Zr$_{2}$N$_{2}$ClBr in R3m, no. 160, 2D sheet, 2 layers by DFT-LDA (remark: doubtful) -> electron affinity 5.39 eV
PtNiSi$_{2}$ in Pmc2$_{1}$, no. 26 by r2SCAN+rVV10 -> volume 13.4 Å³/atom
(11$\bar{2}$0) hexagonal delafossite copper scandium oxide surface, 6.4 Å film by GGA-PBEsol -> mean distance to the nearest neighbour 1.869 Å, distance between the film's outermost nuclei 4.745 Å, shortest distance between two atoms 1.822 Å
(010) Ti$_{2}$SiGe surface in P$\bar{6}$m2, no. 187, 3.5 Å film by revPBE (remark: doubtful: it includes the strain energy of another functional's geometry) -> surface energy 1.29 J/m2
Ta2NbC3 in Immm by PET-OMat-S (machine-learned potential) -> shear modulus (Hill average) 173.8 GPa, Young's modulus (Hill average) 438.6 GPa, Poisson's ratio (Hill average) 0.262
(11$\bar{2}$0) LiAuSn surface in P6$_{3}$/mmc, no. 194, 4.7 Å film by GGA-PBE -> density of states within about 0.2 eV of the Fermi level 0.606 states/eV per atom
ZrSnS$_{2}$Se$_{2}$ in P2/m, no. 10, $\mathrm{As_{Se}}$ defect, 1 in 8 by r2SCAN+D3(BJ) -> density of states within about 0.4 eV of the Fermi level 0.173 states/eV per atom
HfTa$_{2}$NbC$_{4}$ in C2/m, no. 12, $\mathrm{V_{Hf}}^{0}$ defect, 32-atom cell by GGA-PBEsol -> density of states within about 0.4 eV of the Fermi level 0.264 states/eV per atom
In2TeSe in R3m, sheet, 1 layer by r²SCAN (remark: doubtful) -> ionization energy 5.58 eV
SnO in Pmn21, sheet, 2 layers by PBE+D3(BJ) -> cleavage energy 0.41 J/m2
Ge5Si in P-3m1, In substituting for Ge (site 3 of 5), 10% In by r²SCAN -> lattice constant a 3.971 Å, lattice constant c 20.26 Å, mean distance from the doped site to its 4 nearest neighbours 2.634 Å, change in volume per atom 3.503 %
(10$\bar{1}$0) 4H-zinc monoselenide surface, 3.5 Å film by GGA-PBEsol -> ionization energy 5.77 eV; vs measured: ZnSe (F-43m): ionisation energy 6.76 eV
NbMoN$_{2}$ in Imm2, no. 44, $\mathrm{S_{N}}$ defect (next to 4 Mo and 2 Nb), 25% S by GGA-PBEsol -> lattice constant a 3.003 Å, lattice constant b 11.73 Å, lattice constant c 5.209 Å, mean distance from the doped site to its 6 nearest neighbours 2.462 Å, change in volume per atom 12.55 %
GaIn$_{3}$N$_{4}$ in P$\bar{4}$3m, no. 215, $\mathrm{Cd_{Ga}}$ defect, 1 in 4 by GGA-PBE -> lattice constant a 4.951 Å, mean distance from the doped site to its 4 nearest neighbours 2.265 Å, change in volume per atom 2.157 %
SnGe5N8 in R-3m, O substituting for N (next to 4 Ge), 1 in 16 by DFT-LDA -> substitution energy -1.54 eV
(110) fergusonite yttrium orthoniobate surface, 14.4 Å film by optB88-vdW -> ionization energy 5.60 eV
Bi$_{4}$S$_{3}$Te$_{3}$ in C2/m, no. 12, 2D sheet, 2 layers by HSE -> ionization energy 5.33 eV
Ge$_{3}$Si$_{3}$N$_{8}$ in P$\bar{6}$, no. 174, $\mathrm{V_{N}}^{0}$ defect (next to 1 Ge and 2 Si), 28-atom cell by DFT-LDA (remark: doubtful) -> net spin moment of the cell 0.192 μB, largest spin moment on one atom 0.044 μB
MoSeTe in P$\bar{3}$m1, no. 164, 2D sheet, 4 layers by PET-OMAD-S+D3(BJ) (machine-learned potential) -> cleavage energy 1.05 J/m2
pyrite-type PtP2 in Pa-3, (001) surface, 11.4 Å film by HSE (remark: doubtful: the step to a band edge, which was taken from another method's bands, may not hold here) -> computed band gap 0.51 eV
TaNb2N3 in R32, (10-10) surface, 4.4 Å film by rev-vdW-DF2 -> work function 4.18 eV
Ca$_{3}$Hf$_{3}$Sn$_{2}$C$_{2}$ in P$\bar{4}$m2, no. 115, $\mathrm{Ta_{Hf}}$ defect (site 1 of 2), 16.7% Ta by optB88-vdW -> density of states within about 0.4 eV of the Fermi level 0.457 states/eV per atom
(100) InGaAlSb$_{3}$ surface in Imm2, no. 44, 11.1 Å film by PBE+D3 -> ionization energy 4.55 eV
(100) WGeSi surface in I4mm, no. 107, 8.1 Å film by GGA-PBEsol -> mean distance to the nearest neighbour 2.579 Å, distance between the film's outermost nuclei 6.686 Å, shortest distance between two atoms 2.506 Å